Calculated properties

Crystal & Space group & Method & Remark & Energy relative to the composition-weighted average of Zr$_{2}$Si$_{2}$SO$_{7}$ and Sn$_{2}$Si$_{2}$SO$_{7}$ in their Cm forms [meV/atom] \\
\hline
monoclinic ZrSnSi$_{2}$SO$_{7}$ & Cm, monoclinic & PW91 & doubtful: it includes the strain energy of another functional's geometry & -28.70 \\